{"formula": "amorphous HfO2 with 6.7 F per nm²", "case": "top Hf atom (originally bonded to 5 F and 1 O) carrying 2 Me2amd (the surface has 2 F fewer; Me2amd = N,N'-dimethylacetamidinate), 1.19 nm² cell", "xc": "r2SCAN+rVV10", "remark": "a state may be metastable; crowded by its periodic images; one patch of a glass that a learned potential made; the surface is metastable, as it has a lower form", "Bader charge of the Hf atom [e]": 2.72, "total net charge on the ligands (Bader) [e]": -1.13, "displacement of the Hf atom away from the surface [Å]": 0.24, "minimum bond length of the Hf atom to the surface [Å]": 1.96, "number of bonds still linking the Hf atom to the surface": 4}